Q: What does DD-r2SCAN give for the phosphorus–hydrogen complex (P_In–H_i) in InP (in its lowest form at each charge)?
A: The relaxation volume (charge +1, Fermi level at the valence band top) is -2.3 Å³, the relaxation volume (charge +1, Fermi level at the conduction band bottom) is 11.7 Å³, the slope of the formation energy with tensile biaxial strain in the (001) plane (charge +1, Fermi level at the valence band top) is 9 meV/%, the slope of the formation energy with tensile strain under uniaxial stress along [110] (charge +1, Fermi level at the valence band top, minimum over orientations) is -31 meV/% and the slope of the formation energy with tensile strain under uniaxial stress along [110] (charge +1, Fermi level at the valence band top, maximum over orientations) is 41 meV/%.

Task: estimate the DD-r2SCAN result for Mg on Hf's site next to N on O's site in monoclinic HfO2 (P21/c) (in its lowest form at each charge) (remark: not checked against measurements).
Answer: relaxation volume (charge +2, Fermi level at the valence band top) 3.8 Å³ and relaxation volume (charge +2, Fermi level at the conduction band bottom) 6.3 Å³

Task: estimate the r²SCAN result for substitutional cobalt on the aluminum site in CuAl (C2/m) (the 4i Al site whose nearest neighbor is Cu at 2.50 Å, cell with β = 125°).
Answer: relaxation volume (240-site supercell) -2.0 Å³, distance from the defect atom to the nearest Cu atom 2.51 Å, displacement of the Co defect atom from the center of its site 0.06 Å, Bader charge of the Co defect atom 0.09 e and local magnetic moment of the Co defect atom along the cell's 1.88 μB

Q: What does r²SCAN give for interstitial N in MgO (Fm-3m) (in the lowest form on its migration path) (remark: not checked against measurements)?
A: The relaxation volume (charge +1, Fermi level at the valence band top) is 15.0 Å³ and the relaxation volume (charge +1, Fermi level at the conduction band bottom) is 24.9 Å³.